Crystal	System	Theory	Remark	Result
Si(111) surface with each topmost Si atom bonded to one H atom	etch step (*Si)3Si• + CH3Cl(g) → (*Si)3SiCl + CH3(g) (the dangling bond taking Cl from CH3Cl), 1.15 nm² cell	r2SCAN+rVV10	its k-points omit Γ, so the gap may be too wide	lowest unoccupied eigenvalue of the reacted slab, referenced to the vacuum level, with no gas-phase products present -3.83 eV
α-cristobalite SiO2(101) with NH2 at an areal density of 4.9 × 10¹⁴ cm⁻²	reaction N-H* + AlMe3 → N-AlMe2* + CH4 (first ligand exchange), 1.63 nm² cell	HSE06-D3(BJ)//r2SCAN+rVV10	the surface is metastable, as it has a lower form	vacuum-aligned lowest empty level of the slab after reaction and purge of any gaseous product -0.83 eV
Ge(110) surface with each topmost Ge atom bonded to one H atom	etch step (*Ge)(*GeH)2GeF + HF(g) + HF(g) → (*Ge)(*GeH)GeF2 + *GeH2 + HF(g) (HF breaking the Ge-Ge chain bond, with a second HF as the proton's relay), 1.36 nm² cell	r2SCAN+rVV10	its k-points omit Γ, so the gap may be too wide	lowest unoccupied eigenvalue of the reacted slab, referenced to the vacuum level, with no gas-phase products present -3.23 eV
otherwise hydrogen-terminated 4H-SiC(0001) surface	reaction SiH3* + H* → SiH2* + H2(g) (elimination from an adsorbed fragment; the group's H leaves with the other site's H, and its Si atom bonds to that site) at two neighbouring top atoms (Si-SiH3 and Si-H), 0.98 nm² cell	HSE06-D3(BJ)//r2SCAN+rVV10	its k-points omit Γ, so the gap may be too wide	vacuum-aligned lowest empty level of the slab after reaction and purge of any gaseous product -2.80 eV